PET-OMAD-S (machine-learned potential) gives MgBe3Se4 in P-43m, cubic a VRH shear modulus G of 34.97 GPa, a VRH Young's modulus of 89.32 GPa, a max. Γ phonon freq. (computed cell) of 540.1 cm-1, a ΔE_mix vs. F-43m MgSe and F-43m BeSe of 67.71 meV atom⁻¹, a Voigt-Reuss-Hill Poisson ratio ν_VRH of 0.277 and a longitudinal acoustic velocity (polycrystalline average) of 5.326 km s⁻¹.
r2SCAN+rVV10 gives AuTlBr4 in C2/m, monoclinic (-2.25% biaxial strain in the (010) plane) a strain energy per atom of 3.770 meV atom⁻¹ and an average in-plane stress (tensile positive) of -0.861 GPa.
vdW-DF3-opt2 predicts that Cs2PtCl2Br2 in Pmm2, orthorhombic (remark: doubtful) has a harmonic mean of the directional hole effective masses of 4.102 m_0.
N12 gives LuAuGe in P63mc, hexagonal (+2% uniaxial strain along [1-100], other dimensions held) a density of electronic states g(E) within roughly 0.2 eV on either side of the Fermi level of 0.178 states/eV per atom.